(NH4)2C6O8N6 in C2/m / r2SCAN+rVV10 / electron effective mass along the b axis: 0.90 m_e / conduction-band effective mass at 22° from [101]: 2.2 m_e / electron effective mass me* at 22° from c: 8.7 m_e
YHBrCl in P-6m2 / r2SCAN+rVV10 / effective mass of electrons in the (001) plane: 2.1 m_e / electron effective mass along [001]: 1.9 m_e
InS in C2/m / r2SCAN+rVV10 / electron effective mass at 2° from the normal to the bc plane: 0.20 m_e / electron effective mass along the b axis: 0.45 m_e / electron effective mass me* at 2° from c: 0.49 m_e; vs measured: InS (orthorhombic, Pnnm): electron mass = 0.4 m_e
CsCeCuS3 in Cmcm, #63 / r2SCAN+rVV10 / me*[100]: 12 m_e / electron effective mass along [001]: 42 m_e
LiBaB3S6 in Cc, #9 / DFT-r2SCAN / electron effective mass along the b axis: 1.7 m_e / electron effective mass perpendicular to the bc plane: 2.3 m_e / electron effective mass along [001]: 4.3 m_e
K3NbBr2Cl6 in C2/m, #12 / r2SCAN+rVV10 / electron effective mass along [001]: 1.4 m_e / electron effective mass along the b axis: 24 m_e / me*[100]: 30 m_e
Ba2TiS4 in Pnma / r2SCAN+rVV10 / me*[100]: 0.86 m_e / electron effective mass along the b axis: 1.5 m_e / electron effective mass along [001]: 2.0 m_e
Na2SrThCl8 in P2/m, #10 / r2SCAN+rVV10 / conduction-band effective mass at 9° from the a axis: 37 m_e
InSnF3 in Cmc21, #36 / r2SCAN+rVV10 / electron effective mass along [001]: 0.55 m_e / me*[100]: 0.60 m_e / electron effective mass along the b axis: 0.65 m_e
Na4Sc3MoO8 in R-3m, #166 / r2SCAN+U / effective mass of electrons in the (001) plane: 1.3 m_e / electron effective mass along [001]: 2.4 m_e
Rb2Y2NpSe6 in C2/m, #12 / r2SCAN+rVV10 / me*[100]: 3.5 m_e / electron effective mass along the b axis: 4.9 m_e
KNaIn2Cl8 in I-4 / r2SCAN+rVV10 / effective mass of electrons in the (001) plane: 0.51 m_e / electron effective mass along [001]: 0.65 m_e